{"formula": "diamond NV⁻ centre in a 2.27% ¹³C nuclear spin bath", "xc": "r2SCAN hyperfine tensors", "number of nuclear memory qubits per defect": 0.904}
{"formula": "negatively charged NV center in cubic SiC strained by (+0.8%, +0.8%, 0%) with ¹³C and ²⁹Si abundances of 2.5% and 2.5%", "xc": "VASP (HSE06) and PyCCE", "number of nuclear memory qubits per defect": 0.560, "spin dephasing time T2* [µs]": 2.02, "T2,echo [ms]": 1.41}